Simulation summary

## pristine Ru(0001), HfCl4 adsorbed on a full inhibitor layer of (dimethylamino)dimethyl(octyl)silane (bound by SiMe2(nOct)(NMe2) → SiC12H28N* + ½ H2; 1.9 per nm²), A = 1.57 nm² per cell
r²SCAN+rVV10 results
remark: it binds more strongly between the inhibitors; the inhibitors move aside, over an unknown barrier
shortest distance from the molecule's Hf to an inhibitor's H: 2.92 Å
height of the precursor's Hf above the undisturbed layer's top heavy atom: -2.6 Å
net Bader charge of the adsorbed molecule: -0.01 e

## pristine Cu(110), HfCl4 adsorbed on a full inhibitor layer of butanethiol (bound by BuSH → C4H9S* + ½ H2; 5.6 per nm²), less one molecule per cell,, A = 1.08 nm² per cell
r²SCAN+rVV10 results
shortest distance from the molecule's Hf to an inhibitor's H: 3.09 Å
height of the precursor's Hf above the undisturbed layer's top heavy atom: 1.4 Å
net Bader charge of the adsorbed molecule: 0.01 e